| Crystal | Space group | Case | Functional | Specific surface energy [J/m2] |
|---|---|---|---|---|
| MnFe2Ga | Immm | (010) surface, 10.0 Å film | DFT (r2SCAN) | 1.80 |